cubic perovskite KTaO₃ (-1.5% uniaxial strain along [111]) was studied in PBE (remark: doubtful), where its lowest q = 0 optical phonon frequency ν_opt (minus sign if imaginary) equals -38.78 cm^-1.